DFT results

## o-ZrO2:Ge (Pca2₁, 12.5% of cations) with the dopants filling successive neighbouring cation planes stacked along [100], stress-free, Zr28Ge4O64 cell, single domain, axis 1 the long one and 3 along the polarization as counted from fluorite
PBEsol results
remark: not checked against measurements
stiffness coefficient C11: 323 GPa
stiffness coefficient C22: 348 GPa
stiffness coefficient C33: 353 GPa
stiffness coefficient C23: 126 GPa
stiffness coefficient C13: 105 GPa
stiffness coefficient C12: 134 GPa

## polar o-ZrO2 co-doped on the cation sublattice with Gd (12.5%) and Nb (12.5%), stress-free, one quasi-random Zr24Gd4Nb4O64 cell, single domain, axis 1 the long one and 3 along the polarization as counted from fluorite
LDA results
remark: not checked against measurements
stiffness coefficient C11: 359 GPa
stiffness coefficient C22: 371 GPa
stiffness coefficient C33: 337 GPa
stiffness coefficient C23: 125 GPa
stiffness coefficient C13: 115 GPa
stiffness coefficient C12: 151 GPa

## hafnium-doped wurtzite AlN (6.25% of the cation sites) with 2.08% compensating cation vacancies, (0001) film at 0% biaxial strain, one quasi-random Al44Hf3N48 cell, single domain
r2SCAN results
remark: not checked against measurements
stiffness coefficient C11: 369 GPa
stiffness coefficient C12: 137 GPa
stiffness coefficient C13: 108 GPa
stiffness coefficient C33: 328 GPa
stiffness coefficient C44: 112 GPa

## polar o-Hf0.5Zr0.5O2 co-doped on the cation sublattice with Sc (6.25%) and Ta (6.25%), stress-free, one quasi-random Hf14Zr14Sc2Ta2O64 cell, single domain, axis 1 the long one and 3 along the polarization as counted from fluorite
HSE06 results
remark: not checked against measurements
stiffness coefficient C11: 352 GPa
stiffness coefficient C22: 409 GPa
stiffness coefficient C33: 401 GPa
stiffness coefficient C23: 130 GPa
stiffness coefficient C13: 97 GPa
stiffness coefficient C12: 134 GPa

## wz-AlN:Zn,Ge with 8.33% Zn and 8.33% Ge as percentages of all cation sites, stress-free, one quasi-random Al40Zn4Ge4N48 cell, single domain
r2SCAN results
remark: not checked against measurements
stiffness coefficient C11: 388 GPa
stiffness coefficient C12: 134 GPa
stiffness coefficient C13: 102 GPa
stiffness coefficient C33: 376 GPa
stiffness coefficient C44: 113 GPa

## ZrO2:Y (Pca2₁, 6.25% cation-site substitution, 1.56% of O sites vacant for charge balance), stress-free, one quasi-random Zr30Y2O63 cell, single domain, axis 1 the long one and 3 along the polarization as counted from fluorite
r2SCAN results
remark: not checked against measurements
stiffness coefficient C11: 337 GPa
stiffness coefficient C22: 373 GPa
stiffness coefficient C33: 372 GPa
stiffness coefficient C23: 125 GPa
stiffness coefficient C13: 104 GPa
stiffness coefficient C12: 134 GPa

## ZrO2:Ba (Pca2₁, 6.25% cation-site substitution, 3.12% of O sites vacant for charge balance), (001) film at 0% biaxial strain, one quasi-random Zr30Ba2O62 cell, single domain, axis 1 the long one and 3 along the polarization as counted from fluorite
r2SCAN+rVV10 results
remark: not checked against measurements
stiffness coefficient C11: 335 GPa
stiffness coefficient C22: 310 GPa
stiffness coefficient C33: 323 GPa
stiffness coefficient C23: 102 GPa
stiffness coefficient C13: 98 GPa
stiffness coefficient C12: 122 GPa

## In-substituted wurtzite AlN (8.33% cation-site substitution), (0001) film at -3% biaxial strain, one quasi-random Al44In4N48 cell, single domain
r2SCAN+rVV10 results
remark: not checked against measurements
stiffness coefficient C11: 440 GPa
stiffness coefficient C12: 182 GPa
stiffness coefficient C13: 114 GPa
stiffness coefficient C33: 455 GPa
stiffness coefficient C44: 101 GPa

## Sc-substituted wurtzite AlN (8.33% cation-site substitution), (0001) film at -3% biaxial strain, one quasi-random Al44Sc4N48 cell, single domain
r2SCAN+rVV10 results
remark: not checked against measurements
stiffness coefficient C11: 428 GPa
stiffness coefficient C12: 183 GPa
stiffness coefficient C13: 125 GPa
stiffness coefficient C33: 418 GPa
stiffness coefficient C44: 99 GPa

## wz-GaN:Li,Nb with 8.33% Li and 8.33% Nb as percentages of all cation sites, stress-free, one quasi-random Ga40Li4Nb4N48 cell, single domain
r2SCAN results
remark: not checked against measurements
stiffness coefficient C11: 303 GPa
stiffness coefficient C12: 124 GPa
stiffness coefficient C13: 89 GPa
stiffness coefficient C33: 287 GPa
stiffness coefficient C44: 82 GPa

## o-Hf0.5Zr0.5O2 (Pca2₁, polar), (111) film at -3% biaxial strain, one quasi-random Hf16Zr16O64 cell, single domain, axis 1 the long one and 3 along the polarization as counted from fluorite
r2SCAN results
remark: not checked against measurements
stiffness coefficient C11: 447 GPa
stiffness coefficient C22: 426 GPa
stiffness coefficient C33: 400 GPa
stiffness coefficient C23: 143 GPa
stiffness coefficient C13: 143 GPa
stiffness coefficient C12: 189 GPa

## polar Pca2₁ phase of Hf0.5Zr0.5O2 with 6.25 cat.% Ce, (111) film at -2% biaxial strain, one quasi-random Hf15Zr15Ce2O64 cell, single domain, axis 1 the long one and 3 along the polarization as counted from fluorite
r2SCAN results
remark: not checked against measurements
stiffness coefficient C11: 405 GPa
stiffness coefficient C22: 411 GPa
stiffness coefficient C33: 398 GPa
stiffness coefficient C23: 143 GPa
stiffness coefficient C13: 133 GPa
stiffness coefficient C12: 169 GPa